First-principles data

## trigonal V$_{2}$PdAuS$_{4}$ (P$\bar{3}$m1)
TM results
remark: doubtful: it includes the strain energy of another functional's geometry
E$_{f}$: -0.76 eV/atom

## hexagonal TiCoSi (P$\bar{6}$2m)
DFT-LDA results
remark: doubtful: it includes the strain energy of another functional's geometry
E$_{f}$: -0.88 eV/atom

## cubic MgPtCu$_{4}$ (F$\bar{4}$3m)
PET-OMAD-S (machine-learned potential) results
E$_{f}$: -0.21 eV/atom

## tetragonal ordered Al$_{0.5}$Ga$_{0.5}$NbSb (P$\bar{4}$m2)
PET-OMat-S (machine-learned potential) results
E$_{f}$: -0.24 eV/atom

## tetragonal La$_{2}$PtSe (P4/mmm)
hybrid DFT (HSE06) results
E$_{f}$: -1.67 eV/atom

## hexagonal ordered WSe$_{1.5}$Te$_{0.5}$ (P$\bar{6}$m2)
HSE06+D3(BJ) results
E$_{f}$: -0.49 eV/atom

## triclinic TaTiMo$_{10}$ (P$\bar{1}$)
PET-MAD-S 1.6 (machine-learned potential) results
E$_{f}$: -0.11 eV/atom

## trigonal Ga$_{6}$N$_{2}$PAs$_{3}$ (P3m1)
DFT (r2SCAN) results
E$_{f}$: -0.24 eV/atom

## cubic CrAu$_{3}$ (Pm$\bar{3}$m)
DFT (PBEsol) results
remark: not the ground state
E$_{f}$: 0.11 eV/atom

## tetragonal TiNi$_{5}$P (P4/mmm)
DFT (r2SCAN) results
E$_{f}$: -0.48 eV/atom

## tetragonal MoPt$_{2}$ (I4/mmm)
TPSS results
remark: doubtful: it includes the strain energy of another functional's geometry
E$_{f}$: -0.21 eV/atom

## monoclinic gallium(III) selenide (Ga$_{2}$Se$_{3}$) (C2/m)
rVV10 results
E$_{f}$: -0.46 eV/atom
experiment: Ga2Se3 (phase not stated): formation enthalpy -406 kJ/mol